First-principles data

| Formula | Space group | System | Theory | Remark | Result |
|---|---|---|---|---|---|
| the second transition state in the aqueous cleavage of the Si-O bond of Si(OH)3-OB(OH)2 (a cluster model of borosilicate glass) by OH⁻ with N(CH3)4⁺ | - | 3 further explicit waters, etchant at 1 mol/L, its parts already together, associative path; at this point: Si-O breaks | B3LYP-D4/C-PCM | - | Si–O distance to the leaving group 2.256 Å; magnitude of the unstable-mode frequency 168 cm⁻¹ |
| m-ZrO2 | - | manganese substituting for zirconium, charge -2, spin 5/2, about C1 symmetry, nucleus: O with 2 Zr at 1.98 to 2.01 Å and 1 Mn at 2.24 Å, 2.24 Å from the atom with the most spin | HSE06 hybrid DFT | - | ¹⁷O principal hyperfine coupling constant (smallest in magnitude) -5.23 MHz; intermediate-magnitude principal value of the ¹⁷O hyperfine tensor -5.48 MHz; ¹⁷O A-tensor eigenvalue of largest magnitude -9.25 MHz; core-polarization contribution to the ¹⁷O isotropic hyperfine coupling constant 0.71 MHz |
| Si(111) with one Cl bonded to every outermost Si atom | - | etch step (*Si)3SiCl + Br2(g) → (*Si)2SiBrCl + *SiBr (Br2 breaking the Si-Si back bond), lateral cell area of 1.15 nm² | HSE06-D3(BJ)//r2SCAN+rVV10 | not checked against measurements | initial-state adsorption energy E_ads (negative values indicate binding) -0.25 eV |
| N2H4* → 2 NH2* on Cl-precovered Mo(110) (5.3 Cl/nm²) | - | simulation cell of 1.12 nm² in the surface plane | harmonic transition-state theory on RPBE//rev-vdW-DF2 | the layer rearranges into a higher form than its reference, and a lower one may exist; any barrier to entering the layer is left out | decadic logarithm of the reactive sticking coefficient at 300 °C in the absence of blocking by the layer -2.3 |
| sphalerite (ZnS) | - | complex of a sulfur vacancy and a sulfur vacancy, defect charge of -2 | r2SCAN meta-GGA | the vacancy's electrons may be shared out unevenly | 2-atom average of the Zn net atomic charge (Bader) at 3.6 Å from the defect center 0.58 e; Bader charge on a single Zn atom at 4.0 Å from the defect centre 0.93 e; 2-atom average of the S net atomic charge (Bader) at 4.1 Å from the defect center -0.94 e; Bader charge on a single S atom at 4.2 Å from the defect centre -0.94 e; 4-atom average of the S net atomic charge (Bader) at 4.9 Å from the defect center -0.95 e; 2-atom average of the S net atomic charge (Bader) at 5.0 Å from the defect center -0.95 e |
| Ag-doped (11-24)[1-100] symmetric tilt GB in hcp Ru | - | Ru-site substitution at the loosest site, GB area per solute 0.65 nm² | r2SCAN meta-GGA | this method missed its lab check | impurity segregation energy with respect to the substitutional position in bulk Ru (negative = attractive) -1.25 eV |
| α-quartz SiO2 | P3221 | cadmium substituting for silicon, charge +2, spin 2, about C2 symmetry, nucleus: Si with 4 O at 1.60 to 1.63 Å, 3.59 Å from the atom with the most spin, mean of 2 alike | DD-PBE0 on HSE06 geometries | a lower, rearranged state exists; the ground state is unsure | Voronoi atomic spin population ρ 0.000 electrons |
| amorphous In-Ga-Zn oxide (In:Ga:Zn = 3:1:1) | - | O atom (bonded to 3 In; 4.00 Å from the defect) at an O vacancy with one H 3.4 Å away (charge -1; as H on metal; the missing O was bonded to 2 In, 1 Ga and 1 Zn; the metals nearest to the vacant site are In at 1.9 Å, In at 1.9 Å, In at 2.5 Å, Zn at 2.5 Å and Ga at 3.3 Å) | HSE06 on r2SCAN geometries | such values missed their lab check; a learned potential made the glass; metals trap two of the electrons, and in HSE06 such forms are almost never as stable as charge +1 | ¹⁷O C_Q -3.46 MHz |
| clean Au(111) | - | surface Au atom (bonded to 9 Au, and to Ti of the adsorbate; level with the adsorbate-free surface's top heavy atom; one of 3 alike) beside the adsorbed product of the step TiCl4 → TiCl3* + Cl*, 0.86 nm⁻² coverage | PBEsol ΔSCF on r2SCAN+rVV10 geometries | its lab check passed, but had no case like this; the real surface's full reconstruction is left out; the product may have lower forms | Au 4f7/2 binding energy (referenced to the Fermi level, calibrated to one measured line) 83.79 eV; Au 4f7/2 binding energy shift relative to the substrate peak -0.15 eV |
| NH/TiN(111) (1 ML, bulk-continuation N sites) | - | surface N atom (bonded to 3 Ti, and to Ti of the adsorbate; level with the adsorbate-free surface's top heavy atom) beside the adsorbed product of the step N-H* + TiI4 → N-TiI3* + HI, 1.08 nm⁻² coverage | r2SCAN+rVV10 | an idealized termination; the product may have lower forms | min. N-Ti bond distance 2.02 Å; N-Ti bond length (max) 2.05 Å; N–Ti bond length to the adsorbate 1.91 Å |
| amorphous multicomponent oxide with In, Ga and Zn cations in a mole ratio of 4:1:1 | - | O atom (neighbours Ga at 1.86 Å (which has 5 O), Ga at 1.89 Å (5 O), In at 2.23 Å (6 O), In at 2.29 Å (6 O)), no defects, quench #1, broadening = 1 eV, energy calibrated to expt. ZnO peak | LAK with a full core hole on r2SCAN geometries | not checked against measurements; a learned potential made the glass | oxygen K-edge photoabsorption cross section at peak 1 of 2 1.03 Mb; absolute height of the 2nd of 2 peaks in the oxygen K-edge absorption spectrum 1.00 Mb |
| diffusion of the pair of substitutional Sn and a vacancy on Ni sites along the (110) twin boundary in MnP-type NiSi | - | - | RPBE | not checked against measurements; the defect's lowest form includes an antisite, and might come apart; a path might leave an antisite behind | activation energy for migration along [001] 2.22 eV; activation energy for migration along [1-10] 2.22 eV; lowest-direction migration energy relative to bulk 0.01 eV; migration barrier in the easiest direction minus the bulk's, plus the segregation energy -1.03 eV |
| amorphous In-Ga-Zn oxide (In:Ga:Zn = 1:2:1) | - | O atom (bonded to 1 In and 2 Ga; 3.90 Å from the defect) at interstitial H (charge +1; as a hydroxyl; nearest metals Ga at 2.5 Å, Zn at 2.5 Å, Zn at 2.6 Å, In at 2.8 Å and Ga at 3.0 Å) | LAK on r2SCAN geometries | such values missed their lab check; a learned potential made the glass | ¹⁷O C_Q 4.48 MHz |
| Ge(100)-(2×1), with one SH and one H on each dimer, and every SH on the same side of the row | - | band of the Ge-S stretch of SH bonded to Ge (2 modes per cell) at the reacting site before the step S-H* + MoO2Cl2 → S-MoO2Cl* + HCl, 1.3 nm² cell | r2SCAN+rVV10 | - | avg. bond length (stretching bonds) 2.242 Å; Cartesian harmonic force constant k coupling the two atoms along their bond 10.4 eV/Å² |
| amorphous InGaZnO4 (cooled at 270 K/ps) | - | In atom (bonded to 6 O; 2.57 Å from the defect) at an O vacancy with one H 4.0 Å away (charge -1; as H on metal; the missing O was bonded to 2 In and 1 Ga; the metals nearest to the vacant site are Zn at 1.7 Å, In at 2.0 Å, In at 2.5 Å, Zn at 3.0 Å and Ga at 3.5 Å) | r2SCAN meta-GGA | not checked against measurements; a learned potential made the glass; it may ionize in a larger cell; metals trap two of the electrons, and in HSE06 such forms are almost never as stable as charge +1; without the cell's charged background, about 0.2 eV higher per unit of positive charge; with the core hole its sign may differ | initial-state In 1s core-level binding energy shift relative to the In average in the defect-free film -0.07 eV; initial-state ΔBE(In 1s) vs. the same atom without the defect -0.20 eV |
| the transition state of the gas-phase protolysis Ti(N(CH3)2)2Cl2 + HI → Ti(N(CH3)2)2ClI + HCl | - | singlet path | ωB97X-D3(BJ) | - | length of the breaking Ti–Cl bond 2.45 Å; Mayer bond order for the Ti-Cl bond being cleaved 0.66; length of the breaking H–I bond 1.80 Å; Mayer bond order for the H-I bond being cleaved 0.55; forming Ti–I bond length 3.05 Å; Mayer bond order (MBO) of the Ti–I bond being formed 0.47 |
| ferroelectric orthorhombic HfO2 | - | complex of silicon substituting for hafnium and carbon substituting for oxygen, q = -1, S = 1/2, 4-fold coordinated O site with a mean Hf–O distance of 2.18 Å, approximate C1 symmetry | PBEsol on HSE06 geometries | this charge is never the stable one; the electron may be partly the host's own | combined contribution of all carbon atoms to the net spin magnetisation 0.65 electrons; combined contribution of all hafnium atoms to the net spin magnetisation 0.12 electrons; combined contribution of all oxygen atoms to the net spin magnetisation 0.23 electrons; combined contribution of all silicon atoms to the net spin magnetisation 0.00 electrons |
| bare NiAl(110) surface | - | ordered monolayer of the phosphonic acid C10H6F17O3P (R-PO(OH)2 → RPO3H* + ½ H2, R = 1H,1H,2H,2H-perfluorodecyl), grafting density 2.89 molecules/nm², 1 per simulation cell | optB88-vdW on rev-vdW-DF2 geometries | not checked against measurements; noisy by about 0.05 eV | bare-surface work function Φ0 4.90 eV |
| alpha-Al2O3 | R-3c | Os on Al's site, charge +3, spin 1, about C1 symmetry, nucleus: Os with 6 O at 1.83 to 1.96 Å, part of the defect and with the most spin | PBEsol on HSE06 geometries | - | Voronoi atomic spin population ρ 1.165 electrons |
| the reaction AlH(CH3)2* → Al(CH3)2* + H* on Al-terminated Al3Ta(110) precovered with 7.2 Br per nm² | - | 1.4 nm² cell | optB88-vdW//rev-vdW-DF2 | the same calculation in rev-vdW-DF2 missed its lab check on clean surfaces' barriers; the layer has a lower arrangement that the search missed; the barrier may be too high, as the path starts above the reactants' lowest state; the saddle has no imaginary mode on a rigid slab; the surface itself rearranges; counts from the reactant's rearranged layer; the top may be too high, as its layer is in a higher form than the reactant's; may include a further rebuilding of the surface; any barrier to entering the layer is left out | transition-state energy relative to the gas-phase reactant 0.07 eV |
| lone Ta ad-atom on Ni(100) | - | - | RPBE | - | shortest distance to an Ni atom at the most stable adsorption site 2.33 Å; height above the topmost atom of the clean surface at the most stable adsorption site 1.53 Å; Bader charge at the lowest-energy site 0.83 e; abs(μ_spin) on the adatom (Hirshfeld, lowest site) 0.26 μB |
| CH3CHOH coadsorbed with EtCp on Ir(111) (EtCp preadsorbed at 1.9 nm⁻²) | - | simulation cell of 1.61 nm² in the surface plane | optB88-vdW//rev-vdW-DF2 | the same calculation in rev-vdW-DF2 missed its lab check on clean surfaces | formation energy (gas-phase references: CH4, H2O, H2) 1.23 eV |
| bare GaN(10-10) surface | - | ordered monolayer of the phosphonic acid C12H24F3O3P (R-PO(OH)2 → RPO3H* + H*, R = 12,12,12-trifluorododecyl, H* on a surface anion) | BEEF-vdW on rev-vdW-DF2 geometries | not checked against measurements; a small difference, which magnifies errors; at one density or more, protons moved, so the layer isn't quite the equation's product | ΔE_rxn per additional molecule for a coverage change from 2.43 to 3.04 nm⁻² (exothermic if negative) -5.9 eV; ΔE_rxn per additional molecule for a coverage change from 3.04 to 4.06 nm⁻² (exothermic if negative) -1.8 eV |
| gas-phase dissociative ionization e⁻ + CoCp(PF3) → CoCp + PF3⁺ + 2 e⁻ | - | - | r2SCAN-D4//ωB97X-D3(BJ) | not checked against measurements | minimum energy thermochemically required for the reaction at 0 K 13.33 eV |
| amorphous InZnO_x (In/Zn = 1/2) | - | Zn atom (bonded to 4 O; 3.25 Å from the defect) at an O vacancy (charge 0; the missing O was bonded to 2 In and 2 Zn; nearest metals Zn at 1.7 Å, In at 2.1 Å, In at 2.1 Å, Zn at 2.7 Å and Zn at 3.3 Å) | LAK on r2SCAN geometries | such values missed their lab check; a learned potential made the glass; it may ionize in a larger cell | nuclear quadrupole coupling constant C_Q of ⁶⁷Zn 25.0 MHz |
| InSb (space group F-43m) doped with 9.0×10²⁰ cm⁻³ O occupying 6.25% of the Sb sublattice | - | periodically repeated neutral impurity, at the pure host's r2SCAN+rVV10 lattice constants, SOC not included | LAK on r2SCAN geometries | not checked against measurements; its carriers are neither clearly free nor bound; the conduction band edge is ill-defined | doping-induced shift of the lowest level of the split conduction band edge -1.143 eV; Bloch spectral weight of the lowest-lying level of the split CB edge 52 %; shift of the second-lowest split CBM level upon doping 1.044 eV; CB-edge spectral weight in the 2nd-lowest split level 41 % |
| MgCl2(10-14) | - | reaction Mg* + 2 Cl* + 2 CH3SH(g) → Mg vacancy + Mg(SCH3)2(g) + 2 HCl(g) at a top Mg atom (originally bonded to 5 Cl), 1.56 nm² cell | r2SCAN+rVV10 | this method missed its lab check on which materials etch | overall reaction energy, normalised to the number of atoms removed 5.22 eV |
| freestanding Hf0.5Zr0.5O2 membrane with (001) faces and 6 cation layers, derived from the antipolar orthorhombic Pbca polymorph | - | indexed on a 10.0 × 5.2 × 5.1 Å cell, Hf/Zr in alternating planes, bare, 2 Gd_Hf + 1 V_O per 53 Å² cell, dopants in the middle layers | r2SCAN+rVV10 | not checked against measurements; the doped film is only metastable | ⟨ECoN⟩ of Gd 7.05; mean Gd bond distance 2.314 Å; ⟨q_Bader⟩ of Gd 2.12 e; shortest Gd–Gd distance 4.83 Å; closest Gd-to-O-vacancy distance 3.26 Å; mean bond-vector change far from the dopant atoms 0.13 Å |
| ZrCp2Cl adsorbed on Al-terminated D023-ZrAl3(110) | - | - | rev-vdW-DF2 | this method missed its lab check; some starts fell apart, so it may be short-lived | energy of formation from Zr(s), CH4(g), HCl(g) and H2(g) 6.84 eV |
| Ta_Cu substitution at the (112)[1-10] STGB in θ-CuAl2 | - | number of solute atoms per unit GB area = 1.21 nm⁻² | RPBE | not checked against measurements; may include another fault beside the boundary; a lower structure may exist | segregation energy from the same sort of site in bulk CuAl2 (negative if bound) at the most stable site -1.22 eV |
| Ta | Im-3m | interstitial zinc | RPBE on r2SCAN geometries | not checked against measurements | heat of solution of Zn from bulk zinc 3.86 eV |
| gas-phase oxidative addition Ru(chd)(CO)2 + GeH4 → RuH(GeH3)(chd)(CO)2 | - | chd: 1,3-cyclohexadiene | ωB97M-V//ωB97X-D3(BJ) | this method missed its lab check on transition metals' reaction enthalpies; a species has a lower, rearranged form | H(products) − H(reactants) at 298 K -110.4 kJ mol⁻¹; Gibbs free energy of reaction at 100 °C and 1 bar -52.2 kJ mol⁻¹; Gibbs free energy of reaction at 200 °C and 1 bar -36.4 kJ mol⁻¹; Gibbs free energy of reaction at 300 °C and 1 bar -20.7 kJ mol⁻¹; Gibbs free energy of reaction at 400 °C and 1 bar -5.3 kJ mol⁻¹ |